DFT results

amorphous 3:1:1 indium-gallium-zinc oxide, O atom (bonded to 2 In and 2 Zn; 3.07 Å from the defect) at an O vacancy holding one H (charge +1; as H on metal; the missing O was bonded to 2 In, 1 Ga and 1 Zn; nearest metals Ga at 1.9 Å, In at 2.4 Å, In at 2.5 Å, Zn at 2.6 Å and In at 3.4 Å)
functional: LAK on r2SCAN geometries
remark: such values missed their lab check; a learned potential made the glass
nuclear quadrupole coupling constant C_Q of ¹⁷O: -2.45 MHz

adsorbate-free Ir(111), Cl atom (in Cl3OW; bonded to W, and to Ir of the surface; Cl-W 2.37 Å, Cl-surface Ir 2.45 Å) of reacted WOCl4 (split into Cl3OW (on Ir) and Cl (on Ir)), surface concentration Γ = 0.98 nm⁻²
functional: r2SCAN ΔSCF on r2SCAN+rVV10 geometries
remark: not checked against measurements; other products may be lower
Cl 2p3/2 core-level shift (CLS) from Cl bound to W in gas-phase WOCl4 after conversion to the vacuum scale by adding the adsorbate-free surface's work function: -1.59 eV
Cl 2p3/2 binding-energy shift excluding final-state relaxation, relative to Cl bound to W in gaseous WOCl4 and aligned to the vacuum level by adding the adsorbate-free work function: 0.99 eV
Cl 2p3/2 final-state shift (screening part only) vs. W-bonded Cl in WOCl4(g), after adding the adsorbate-free surface work function: -2.58 eV

Au (gold) (Fm-3m), isolated 1.86 nm thick (100) slab, number of atomic layers: 9, T: 300 K, transport axis: [011]
functional: RPBE on rescaled r2SCAN geometries
remark: not checked against measurements
width-normalised Sharvin conductance GSh/W: 20.6 G₀/nm
Sharvin conductance per unit area: 0.846 ×10¹⁵ S/m²
specific ballistic conductance (G/A) divided by its bulk value: 0.969
conductivity normalised by its bulk value at the same constant τ: 0.911

clean TiN(100) surface, C atom (bonded to 2 H and 2 C) of intact adsorbed Si(nPr)Cl3, surface concentration Γ = 0.86 nm⁻²
functional: r2SCAN on r2SCAN+rVV10 geometries
remark: at best metastable, as a reacted form is lower; a bond of the surface opens; the hole is probably overscreened in this small cell
Bader charge on C in the core-hole state, including the charge of the hole: -1.10 e
core-hole-induced increase in the adsorbate's Bader electron count (overestimates CT): 0.40

w-aluminum nitride, As replacing Al (AsAl), charge -3, spin 1/2, about C1 symmetry, nucleus: As with 1 N at 2.01 Å and 2 Al at 2.52 to 2.58 Å, part of the defect and with the most spin
functional: DFT-HSE06
remark: this charge is never the stable one; the isotropic part lacks core polarization; in a test radical the isotropic part was over 25% off the all-electron value
isotropic hyperfine coupling to arsenic-75: 101 MHz
b(⁷⁵As) (anisotropic hf term, A∥ = a + 2b): 189 MHz

Cl→Ir substitution (Cl in place of Ir) at the Σ3 (111)[1-10] symmetric tilt GB in CsCl-structure IrAl, A = 0.62 nm² per solute
functional: DFT-PBEsol
remark: not checked against measurements; the fracture surfaces are metastable
Rice-Wang embrittlement energy per solute atom, signed negative for embrittlers and positive for cohesion enhancers, solute at its lowest-energy site on either fracture surface: -4.24 eV

amorphous Si2N2O with 1.7 NH2, 3.4 OH and 3.4 NH per nm², reaction N-H* + SiMe3(NMe2) → N-SiMe3* + HNMe2 (SiMe3(NMe2) = (dimethylamino)trimethylsilane), 1.18 nm² cell
functional: HSE06-D3(BJ)//r2SCAN+rVV10
remark: not checked against measurements; its edge-sharing tetrahedra may be unusually reactive; one patch of a glass that a learned potential made; the slab has a lower form
reaction energy from the separated reactants to the adsorbed products: -0.92 eV
overall reaction energy, separated reactants to separated products: -0.56 eV
desorption energy of the gaseous by-product: 0.36 eV

the reaction Zn(C2H5)Cl* → ZnCl* + C2H5* on Rh(111)
functional: rev-vdW-DF2
remark: this method missed its lab check; only an estimate, as no saddle converged; a reactant or product has no intact minimum
ETS relative to the gas-phase reactant: -1.44 eV

clean molybdenum (110) surface, Mo(CO)6 adsorbed on a full inhibitor layer of 1-octanethiol (bound by OctSH → C8H17S* + ½ H2; 5.9 per nm²), 10 Pa gas pressure, 1.54 nm² cell
functional: transition-state theory on rev-vdW-DF2//r2SCAN+rVV10
remark: not checked against measurements; with estimated vibrations
log10(θ) at adsorption-desorption equilibrium for the intact molecule, 250 °C, reactions ignored: -10.4

4H-silicon carbide (P63mc), carbon monovacancy (V_C), 4H polytype, C(h) site, q = +2, no phonon-carrier scattering, defect concentration 1×10²⁰ cm⁻³
functional: PBEsol (partly with r2SCAN force constants) + T-matrix and Boltzmann transport
remark: the same calculation in r2SCAN missed its lab check on dopants that give free carriers; the defect's scattering is probably a little low; from a small supercell, whose images affect the defect strongly; a lower structure may have been missed; this charge state may not be the stable one
mean defect scattering rate of 2 THz phonons: 0.65 ns⁻¹
mean defect scattering rate of 3 THz phonons: 4.5 ns⁻¹
mean defect scattering rate of 4 THz phonons: 28 ns⁻¹
mean defect scattering rate of 6 THz phonons: 230 ns⁻¹
mean defect scattering rate of 8 THz phonons: 110 ns⁻¹
mean defect scattering rate of 12 THz phonons: 98 ns⁻¹

amorphous Si28B24N54C8H10 cell representing SiBCN with 8 at.% H, reaction Si-C + HF → Si-F + H-C of one molecule with one Si-C bond, at one 2.01 Å bond picked as typical, with the attacked Si bonded to 2 N and 2 C, and the leaving C to 4 Si at angles of 91°, 115° and 117° to the bond, before the molecule comes
functional: r2SCAN+rVV10
remark: the glass is a bond-switching model
partial charge of the attacked silicon from Bader analysis: 2.88 e
Bader charge on the leaving C atom: -2.67 e

amorphous InGaZnO4 cooled from the melt at 270 K/ps, In atom (bonded to 5 O at 2.02 to 2.31 Å), defect-free quenched configuration #5
functional: HSE06 on r2SCAN geometries
remark: such values missed their lab check, which had only other elements; a learned potential made the glass
nuclear quadrupole interaction constant C_Q(¹¹⁵In): 297 MHz

diffusion of the Si vacancy along the coincidence interface of tetragonal MoSi2(110) with Ta-terminated WC-type TaN(0001), coincidence-site match of 4:9 surface cells, θ = 0.1°, TaN strain 2.8%, 2.5%
functional: RPBE
remark: the same calculation in r2SCAN missed its lab check; an idealized interface
ΔEm ([-111]): 1.10 eV
Ea for in-plane migration perpendicular to [-111]: 1.34 eV
migration barrier along the easiest direction, referenced to bulk: 0.57 eV
migration barrier in the easiest direction minus the bulk's, plus the segregation energy: -1.15 eV

surface-bound CH3C on the (10-15) facet of ruthenium, A = 1.35 nm²
functional: r2SCAN+rVV10//rev-vdW-DF2
adlayer formation energy per adsorbate at 10.3/nm², with gaseous CH4 and H2 as reference states: 1.56 eV
adlayer formation energy per adsorbate at 11.1/nm², with gaseous CH4 and H2 as reference states: 1.71 eV
adlayer formation energy per adsorbate at 11.8/nm², with gaseous CH4 and H2 as reference states: 1.89 eV

zinc-blende InAs (F-43m), Ge on As's site, in the growth that favours it most, with chemical potentials relative to the elements of 0 eV for Ge and -0.72 eV for As
functional: r2SCAN+rVV10 with HSE06 band edges
remark: not checked against measurements
ΔEf(q = 0) with the Fermi energy at the VBM: 0.93 eV
ΔEf(q = -1) with the Fermi energy at the VBM: 1.04 eV
defect formation energy at mid-gap: 0.83 eV

neutral Mo atom interacting with a neutral Te atom in vacuum, lowest-energy state found, with respect to the isolated atoms
functional: scalar-relativistic Hartree-Fock
remark: not checked against measurements
interatomic potential energy U(r) at r = 0.35 Å: 8509.5 eV
interatomic potential energy U(r) at r = 0.4 Å: 5849.5 eV
interatomic potential energy U(r) at r = 0.45 Å: 4209.6 eV
interatomic potential energy U(r) at r = 0.5 Å: 3131.8 eV
interatomic potential energy U(r) at r = 0.6 Å: 1808.9 eV
interatomic potential energy U(r) at r = 0.7 Å: 1049.8 eV

clean tungsten (110) surface, reaction MoOF4 → MoF4* + O*, supercell area of 1.13 nm²
functional: optB88-vdW//r2SCAN+rVV10
remark: not checked against measurements; a structure isn't fully relaxed
reaction energy from the separated reactants to the adsorbed products: -4.43 eV

electron-induced heterolytic cleavage TaFCl → TaCl⁺ + F⁻ in the gas phase
functional: r2SCAN-D4//ωB97X-D3(BJ)
remark: not checked against measurements; a ground state's spin is unsure
Eth (thermochemical, 0 K): 10.86 eV

diffusion of the Al self-interstitial along the coincidence interface of Al3Sc(111) with N-terminated WC-type TaN(0001), coincidence-site match of 1:4 surface cells, θ = 0°, TaN strain -1.6%, -1.6%
functional: RPBE
remark: the same calculation in r2SCAN missed its lab check; an idealized interface
ΔEm ([10-1]): 0.15 eV
ΔEm ([-12-1]): 0.15 eV
migration barrier along the easiest direction, referenced to bulk: 0.09 eV
migration barrier in the easiest direction minus the bulk's, plus the segregation energy: -0.48 eV

amorphous MoO3 with 4.1 OH per nm² (a model of molybdenum's native oxide), reaction O-H* + HfCp2Me2 → O-Hf(C5H5)2Me* + CH4 (HfCp2Me2 = bis(cyclopentadienyl)dimethylhafnium), 1.46 nm² cell, gas at 10 Pa
functional: transition-state theory on optB88-vdW//r2SCAN+rVV10
remark: r2SCAN+rVV10 missed its lab check on sticking probabilities; an upper limit; from a constrained structure, not a true saddle; one patch of a glass that a learned potential made; with estimated vibrations
log10 of the net rate per site in s⁻¹ at 150 °C, ignoring competing reactions: 0.3
log10 of the net rate per site in s⁻¹ at 250 °C, ignoring competing reactions: -0.1
log10 of the net rate per site in s⁻¹ at 350 °C, ignoring competing reactions: -0.4
log10 of the net rate per site in s⁻¹ at 450 °C, ignoring competing reactions: -0.6

amorphous 4:1:1 indium-gallium-zinc oxide, In atom (bonded to 6 O; 4.00 Å from the defect) at an O vacancy (charge 0; the missing O was bonded to 3 In and 1 Zn; nearest metals In at 1.7 Å, In at 2.1 Å, Zn at 2.3 Å, In at 2.4 Å and Zn at 3.3 Å)
functional: LAK on r2SCAN geometries
remark: such values missed their lab check, which had only other elements; a learned potential made the glass; it may ionize in a larger cell
nuclear quadrupole interaction constant C_Q(¹¹⁵In): 205 MHz

CoSi2 (cobalt disilicide) (Fm-3m), Ar replacing Si (ArSi)
functional: r2SCAN + defect scattering theory
remark: not checked against measurements
Δρ0/c in the dilute limit: 16.6 μΩ cm per at.%

amorphous SiO2 dried to 1.4 free OH per nm², with strained Si atoms exposed, reaction MoCl5 → MoCl4* + Cl* at a full inhibitor layer of aniline (bound by aniline → C6H6N* + H*; 1.4 per nm²), less one molecule per cell,, supercell area of 1.45 nm²
functional: optB88-vdW//r2SCAN+rVV10
remark: not checked against measurements; one patch of a glass that a learned potential made; the slab has a lower form
reaction energy from the separated reactants to the adsorbed products: -2.00 eV

Re_W–H_ad complex in free-standing monolayer 2H-WSe2
functional: DFT-HSE06
remark: the same atoms are lower as another defect; not checked against measurements
pairing energy for neutral pair from neutral constituents (energy cost of separating the pair): 1.02 eV